DFT results

YTh₂GeSi₄ (space group Fdd2), (001) surface
functional: RPBE
remark: on the first side of (001), next to Si, Th and Y, at a higher saddle than the lowest, with the bond at 1.29 Å
transition-state energy for splitting N2 in RPBE: 1.32 eV

WCoB (tungsten cobalt boride) (space group Pnma), (210) surface
functional: RPBE
remark: on (210), next to Co and W, at a higher saddle than the lowest, with the bond at 1.24 Å
transition-state energy for splitting N2 in RPBE: 0.91 eV

NpHfC₂ (neptunium hafnium carbide) (space group R3̄m), (101̄4) surface
functional: RPBE
remark: on (10−14), next to C and Np, at a higher saddle than the lowest, with the bond at 1.32 Å
transition-state energy for splitting N2 in RPBE: 1.16 eV